| Crystal | Space group | Theory | ΔH_f [eV per atom] |
|---|---|---|---|
| Co1 Ni6 W1 | Fmmm | DFT-PBEsol | -0.04 |
| scandium niobate | C2/c | hybrid DFT (HSE06) | -3.25 |